Cs$_{2}$ZnCl$_{2}$F$_{3}$ in No. 65 was studied in SevenNet-l3i5 (machine-learned potential) (remark: doubtful: the cell and its end members may not have kept one structure), where its energy of mixing from Cs2ZnF5 and Cs2ZnCl5 in the P4/mmm structure equals -53.54 meV/atom.